r2SCAN predicts that VMnAs (Amm2) has a Mn–As nearest-neighbor distance of 2.37 angstrom and a V–As nearest-neighbor distance of 2.55 angstrom. r2SCAN+U predicts that BaEuVO4 (C2) has a magnetic moment of 1.1 Bohr magnetons per atom.